Simulation summary

SiI3CH3(ads) → CH3(ads) + SiI3(ads) on Mo(110) by harmonic transition-state theory on RPBE//rev-vdW-DF2 (remark: it probably has a faster way to split; only an estimate, as no saddle converged; a reactant or product has no intact minimum) => log10 of the backward rate constant in s⁻¹ (300 °C, per site at unit coverages) 3.3
pre-reaction complex of the gas-phase protolysis AlH(CH3)2 + CH3OH → AlH(CH3O)(CH3) + CH4, 2S+1 = 1 by PW6B95-D3(BJ)//ωB97X-D3(BJ) (remark: not checked against measurements) => enthalpy at 298 K relative to the separated reactants -80.3 kJ/mol
a single Re adatom on W(110), unreacted with the surface by GGA-PBEsol (remark: the same calculation in r2SCAN+rVV10 missed its lab check) => binding energy against the free atom (positive if bound) 7.63 eV
Si, Fe-In pair (Fe_i–In_Si), charge 0, spin 3/2, about C2v symmetry, nucleus: Si with 4 Si at 2.35 to 2.36 Å, 4.57 Å from the atom with the most spin, mean of 2 alike by HSE (remark: the isotropic part lacks core polarization) => isotropic ²⁹Si hyperfine coupling a -3.16 MHz, axial ²⁹Si hyperfine coupling b (A∥ = a + 2b) -0.33 MHz
Sc-doped polar orthorhombic HfO2 (Pca2₁) with Sc on 6.25% of cation sites and charge-compensating vacancies on 1.56% of O sites, unstressed, a single quasi-random Hf30Sc2O63 supercell, uniform P reversal in which polar and spacer layers trade places by r²SCAN (remark: not checked against measurements) => energy of the reversed state relative to the start, with the dopants left in place 12.2 meV per formula unit, spontaneous polarization (half the charge switched along c) 48.8 μC/cm²
non-crystalline InGaZnO4 carrying 6.9 OH per nm² of surface, surface O atom (bonded to Ga, and to Zn of the adsorbate; 0.7 Å above the adsorbate-free surface's top heavy atom) beside the adsorbed product of the step O-H* + O-ZnEt* → (O)2Zn* + C2H6 (earlier: ZnEt2 binds at O-H and loses Et as C2H6), adsorption density 0.86 nm⁻² by PBEsol ΔSCF on r2SCAN+rVV10 geometries (remark: its lab check passed, but had no case like this; one small patch, and a learned potential made the glass; the surface is metastable, as it has a lower form; the product may have lower forms) => core-level O 1s binding energy (from the vacuum level of the adsorbate-free surface, calibrated to one measured line) 534.90 eV, core-level O 1s binding-energy shift (relative to the substrate's own line) 0.26 eV
aqueous cleavage of the Si-O bond of Si(OH)3-OH by NH2OH (by its O), 1 M etchant, 3 more waters treated explicitly, associative channel by LC-ωPBE-D3(BJ)/SMD//B3LYP-D4 (remark: this method missed its lab check) => Gibbs energy of the reactant complex relative to the separated reactants (25 °C) 21.2 kJ/mol, Gibbs energy of the first transition state relative to the separated reactants (Si-O forms, 25 °C) 52.4 kJ/mol, Gibbs energy of the first intermediate relative to the separated reactants (adduct, 25 °C) 39.6 kJ/mol, Gibbs energy of the second transition state relative to the separated reactants (H transfer, 25 °C) 73.8 kJ/mol, Gibbs energy of the second intermediate relative to the separated reactants (adduct, 25 °C) 72.4 kJ/mol, Gibbs energy of the product complex relative to the separated reactants (25 °C) 31.3 kJ/mol
gas-phase dissociative ionization e⁻ + GaCl(OiPr) → GaCl⁺ + OiPr + 2 e⁻ by B2GP-PLYP-D3(BJ)//ωB97X-D3(BJ) (remark: not checked against measurements) => thermochemical threshold energy at 0 K 11.49 eV
SiH3SiH adsorbed on Si/Ti-terminated C54-TiSi2(131) (axes a < b < c) by rev-vdW-DF2 (remark: an adsorbate has partly split) => net Bader charge on the adsorbate -0.76 e, work function change on adsorption (one adsorbate per 1.11 nm²) 0.10 eV, highest harmonic wavenumber of the adsorbate 2123 cm-1
amorphous Ga-Zn mixed oxide with a molar Ga-to-Zn ratio of 1:1, O atom (neighbours Ga at 1.86 Å (which has 5 O), Ga at 1.94 Å (5 O), Zn at 1.99 Å (5 O), Zn at 2.16 Å (5 O); 2.51 Å from the defect) at interstitial H (charge 0; as H on metal; nearest metals Zn at 1.7 Å, Zn at 2.4 Å, Ga at 2.6 Å, Zn at 2.9 Å and Ga at 3.0 Å) by HSE06 on r2SCAN geometries (remark: a learned potential made the glass; this form is never the stable one in HSE06) => isotropic ¹⁷O hyperfine coupling -34.7 MHz, principal ¹⁷O hyperfine value (smallest in size) -18.6 MHz, principal ¹⁷O hyperfine value (middle in size) -18.8 MHz, principal ¹⁷O hyperfine value (largest in size) -66.5 MHz
cubic Y2O3 [Ia-3], vacancy-mediated C diffusion on the O sublattice, path: the lowest for long-range travel, charge 0 by GGA-PBEsol (remark: a rival form or path lies close; not checked against measurements) => lowest principal value of the saddle's elastic dipole less the ground state's orientation average (positive if it expands the crystal) 2.3 eV, middle principal value of the saddle's elastic dipole less the ground state's orientation average (positive if it expands the crystal) 8.9 eV, highest principal value of the saddle's elastic dipole less the ground state's orientation average (positive if it expands the crystal) 14.3 eV
amorphous multicomponent oxide with In, Ga and Zn cations in a mole ratio of 5:1:3, Zn atom (neighbours O at 1.93, 1.96, 1.99 and 2.00 Å; nearest metal Zn at 2.94 Å; 2.61 Å from the defect) at interstitial H (charge +1; as a hydroxyl; nearest metals Zn at 2.6 Å, In at 2.8 Å, Zn at 2.8 Å, In at 2.9 Å and Ga at 3.0 Å) by r²SCAN (remark: not checked against measurements; a learned potential made the glass; includes a lasting rearrangement of the glass; without the cell's charged background, about 0.2 eV higher per unit of positive charge; with the core hole its sign may differ) => initial-state Zn 1s binding-energy shift (relative to its element's mean in the defect-free film) 0.10 eV, initial-state Zn 1s binding-energy shift (relative to the same atom without the defect) 0.41 eV
reactant complex of the gas-phase oxidative addition Mo(CH2CHCH2)Cp(CO) + HI → MoH(CH2CHCH2)CpI(CO), 2S+1 = 1 by r2SCAN-D4//ωB97X-D3(BJ) (remark: not checked against measurements) => enthalpy at 298 K relative to the separated reactants -73.5 kJ/mol
surface reaction Ti(N(CH3)2)3(ads) → Ti(N(CH3)2)2(ads) + N(CH3)2(ads) on Al3Ti(110) with Al termination by rev-vdW-DF2 (remark: this method puts whole depositions too far uphill) => reaction energy (each species adsorbed separately) -0.11 eV
monoclinic ZrO2 [P21/c], Nb on Zr's site next to interstitial H, charge -1, C1 symmetry, local vibrational mode: the highest of 3, mainly a stretch of Nb-H by r²SCAN => isotope shift of the harmonic wavenumber (D in place of the defect's H) -497.3 cm-1, harmonic H/D wavenumber ratio (D in place of the defect's H) 1.403
PtSi (platinum silicide) [Pnma], (001) face, outer planes as cut: Si/Pt/Pt/Si at depths of 0.0/0.7/1.3/2.0 Å, axes: 5.7 × 3.6 × 6.0 Å by r2SCAN+rVV10//rev-vdW-DF2 (remark: not checked against measurements) => surface energy 1.9 J/m2